DFT results

* C₃₂H₂₈Cu₂N₄O₁₂ in No. 2: r²SCAN+rVV10 shifted to the HSE06 gap direct absorption edge (α = 1 μm⁻¹) 4.03 eV, theoretical absorption onset relative to the band gap 0.03 eV, direct absorption edge (α = 10 μm⁻¹) 5.76 eV, direct contribution to the absorption coefficient at 589 nm 0.00 per μm, η_max of an ideal 0.5 μm thick solar cell (direct transitions only) 0.0 %